With DFT (r2SCAN), we obtain for the Nb-Cr compound NbCr₅ in Cmmm (remark: doubtful: it includes the strain energy of another functional's geometry) a formation energy from the elements of 0.32 eV atom⁻¹. With DFT (r2SCAN), we obtain for Sn₂BO₃Br in P321 a mean atomic volume of 19.5 A^3/atom. Calculations on iron cobalt silicide (FeCoSi) in P3m1 with hybrid DFT (HSE06) yield a calculated electronic band gap of 0.00 eV. Calculations on CuAgB₂Se₄ in I-4 (biaxial ε∥ = +1.5%, (001) plane) with DFT (LDA) yield a total energy per atom referenced to zero strain of 2.744 meV atom⁻¹ and a half-trace of the in-plane stress tensor (compression negative) of 1.693 GPa. With MACE-MPA-0 (machine-learned potential), we obtain for lanthanum copper nitride (La₃CuN₃) in P4/mmm an isotropic shear modulus μ (Hill approximation) of 49.37 GPa, an isotropic Young's modulus in the Voigt–Reuss–Hill (VRH) scheme of 127.5 GPa, a second-order elastic constant C11 of 170.8 GPa, a second-order elastic constant C12 of 63.34 GPa, a second-order elastic constant C13 of 62.69 GPa and a second-order elastic constant C33 of 202.6 GPa. With DFT-PBEsol, we obtain for FePdNi in Cmcm an average DOS within approximately ±0.2 eV of the Fermi level of 0.794 states/eV per atom, a spin polarization near EF of -59.59 %, a highest spin magnetic moment among all atomic sites of 2.790 Bohr magnetons and a structural energy difference relative to the Amm2 form of 1.44 meV atom⁻¹. Calculations on lanthanum nickel copper silicide (La₂NiCuSi₄) in Amm2 with MS-B86bl yield an average DOS within approximately ±0.2 eV of the Fermi level of 0.276 states/eV per atom. With DFT-PBEsol, we obtain for CoNi4 in R-3m (+2.4% uniaxial strain along [0001]) a unit-cell edge length a of 2.434 Å, a c-axis length of 30.75 Å, a mass density of 9.273 g cm⁻³, a nearest-neighbor distance averaged over all atoms of 2.434 Å, a min. Co–1NN distance of 2.434 Å and a first-shell Co bond distance (max.) of 2.472 Å. With hybrid DFT (HSE06), we obtain for the Mo-Ag-Au compound Mo₁₆AgAu in C2/m (cell parameters taken from Ta₁₆AgAu) a calculated electronic band gap of 0.00 eV. Calculations on the Co-Ni-Ta-Sn compound Co₆NiTa₂Sn₂ in P3m1 with DFT (r2SCAN) yield a mass density of 11.25 g cm⁻³, a nearest-neighbor distance averaged over all atoms of 2.440 Å, a unit-cell edge length a of 4.128 Å, a c-axis length of 10.12 Å and a mean distance between the Sn site and its first-shell neighbors of 2.652 Å. Calculations on magnesium telluride in P4₂/mnm (+1% uniaxial deformation along [100], cell otherwise fixed) with DFT-PBEsol yield a calculated minimum vertical band gap of 2.315 eV. In experiments on unstrained MgTe (zincblende, F-43m), the band gap is 3.4 eV (direct, low temperature). Calculations on the Rh-Co-Pt-Al compound Rh₂CoPtAl₄ in R-3m (biaxial ε∥ = +1%, (0001) plane) with DFT (LDA) yield a total magnetic moment per atom of 0.09 μB per atom.